[HSEsol] IrCuAl₂ (No. 123): density of states within about 0.2 eV of the Fermi level = 0.184 states/eV per atom, mean Fermi velocity = 9.450 10⁵ m/s
[GFN1-xTB (tight binding)] B₄N₂AsP (No. 6): bulk modulus = 217 GPa